| crystal | symmetry | functional | near-Fermi-level density of states (DOS, window half-width ≈ 0.4 eV) [states/eV per atom] |
|---|---|---|---|
| PtNi7Ge5Si3 | No. 6 | vdW-DF2 | 0.309 |